Calculated properties

Crystal; Method; Remark; Result
gas-phase reaction [Ag(NH2)]2 → 2 Ag(NH2); ωB97M-V//PBE0-D3(BJ); not checked against measurements; "dissociation enthalpy at 298 K 197.7 kJ mol⁻¹; ΔrG (298 K, 1 bar) 146 kJ mol⁻¹; ΔrG (500 K, 1 bar) 112 kJ mol⁻¹; ΔrG (700 K, 1 bar) 78 kJ mol⁻¹"
gas-phase reaction [Zn(OSiMe3)2]2 → 2 Zn(OSiMe3)2; ωB97M(2)//PBE0-D3(BJ); not checked against measurements; dissociation enthalpy at 298 K 164.6 kJ mol⁻¹
the gas-phase reaction [MgPh2]2 → 2 MgPh2; ωB97M-V//PBE0-D3(BJ); not checked against measurements; "dissociation enthalpy at 298 K 142.7 kJ mol⁻¹; ΔrG (298 K, 1 bar) 87 kJ mol⁻¹; ΔrG (500 K, 1 bar) 45 kJ mol⁻¹; ΔrG (700 K, 1 bar) 3 kJ mol⁻¹"
gas-phase reaction [SnBr2]2 → 2 SnBr2; CCSD(T)//PBE0-D3(BJ); -; dissociation enthalpy at 298 K 105.1 kJ mol⁻¹